Calculated properties

Compound	Symmetry	System	Functional	Result
ordered RbCl0.5Br0.5	P4/mmm	-	PBE	formation energy -1.84 eV/atom
Bi2Al4O9	Pbam	+1% biaxial strain in the (001) plane	PBEsol	longest distance from Al to its first shell of neighbours 1.960 Å; strain normal to the (001) plane -0.491 %